DFT results

Formula	Symmetry	System	Theory	Remark	Migration barrier [eV]
Al	No. 225	jump of one solute Ge atom into a neighboring Al vacancy, d = 2.83 Å, Δ(x, y, z) = (0, 0.5, 0.5) in fractional coordinates	DFT-r2SCAN	not checked against measurements	0.45
W	No. 229	jump of one solute Sb atom into a neighboring W vacancy, d = 2.74 Å, Δ(x, y, z) = (0.5, 0.5, 0.5) in fractional coordinates	DFT-r2SCAN	not checked against measurements	0.57
Al3Zr	Pm-3m	jump of one host Zr atom into a neighboring Zr vacancy, 4.09 Å jump with fractional vector 1, 0, 0	RPBE	not checked against measurements; may depend on the cell's size; another atom leaves its site on the way	4.94
Mo	No. 229	jump of one solute In atom into a neighboring Mo vacancy, d = 2.73 Å, Δ(x, y, z) = (0.5, 0.5, 0.5) in fractional coordinates	DFT-PBEsol	not checked against measurements	0.47
PdAl	No. 198	jump of one host Al atom into a neighboring Al vacancy, d = 3.01 Å, Δ(x, y, z) = (-0.19, 0.31, 0.5) in fractional coordinates	RPBE	not checked against measurements	0.91
Nb	No. 229	jump of one solute Ag atom into a neighboring Nb vacancy, d = 2.86 Å, Δ(x, y, z) = (0.5, 0.5, 0.5) in fractional coordinates	DFT-PBEsol	not checked against measurements	0.92
Ru	No. 194	jump of one solute Cu atom into a neighboring Ru vacancy, d = 2.7 Å, Δ(x, y, z) = (1, 1, 0) in fractional coordinates	DFT-r2SCAN	not checked against measurements	1.16
Rh	No. 225	jump of one solute W atom into a neighboring Rh vacancy, d = 2.69 Å, Δ(x, y, z) = (0, 0.5, 0.5) in fractional coordinates	RPBE	not checked against measurements	2.20